Computed values

crystal	system	theory	remark	energy to press the molecule through the layer, relative to the gas [eV]
Cu(acac)2 adsorbed on Al-terminated θ-CuAl2(001) precovered with 5.5 C2H5 per nm²	1.83 nm² cell, acac: acetylacetonate	r²SCAN+rVV10//rev-vdW-DF2	a rough estimate, and no saddle	0.54
Ta(CH3O)5 adsorbed on Al-terminated Al3Ta(110) precovered with 7.5 CH3 per nm²	1.86 nm² cell	rev-vdW-DF2	a rough estimate, and no saddle; the path's top lies elsewhere	0.64
Si2H6 adsorbate on Si-terminated TaSi2(10-12) bearing 6.5 I atoms nm⁻²	supercell area of 1.53 nm²	rev-vdW-DF2	the search may have missed a lower arrangement of the layer; a rough estimate, and no saddle; the path's top lies elsewhere	1.09
Si2H6 adsorbed on Mo(110) precovered with 8.9 Cl per nm²	1.12 nm² cell	r²SCAN+rVV10//rev-vdW-DF2	a rough estimate, and no saddle	0.30